DFT results

BrCsO3U (space group P2_1/m, no. 11), +3% strain along the [010] axis, no transverse cell relaxation; r2SCAN (remark: without LO-TO splitting); highest zone-center phonon 843 cm⁻¹